Q: What does GGA-PBEsol give for the band of the antisymmetric deformation of CH3 bonded to N (4 modes per cell) at the reacting site after the step SiMe3(NMe2) → SiMe3* + NMe2* on fully dehydroxylated α-quartz SiO2(0001) (siloxane-terminated) (1.4 nm² cell) (remark: such values missed their lab check in r2SCAN+rVV10; the product may have lower forms)?
A: The harmonic wavenumber (intensity-weighted mean) is 1425 cm-1.